DFT results

an SnS-type monolayer of Si2SSe (Si and S above, Si and Se below), in a form with no polar shift, on the polar form's lattice by DFT-LDA (remark: not checked against measurements; the gap closes away from the polar form, so it's sensitive to the k-mesh; the gap closes, so it's sensitive to the k-mesh) → energy relative to the polar phase 187.63 meV per 4-atom cell
2D PbGeSSe sheet with the SnS prototype structure, Ge and Se on the upper face and Pb and S on the lower face, in a form that is relaxed from a start with the two planes slid opposite ways, and the metals close together between the chalcogens, on the polar form's lattice by DFT-LDA (remark: not checked against measurements) → energy relative to the polar phase 417.97 meV per 4-atom cell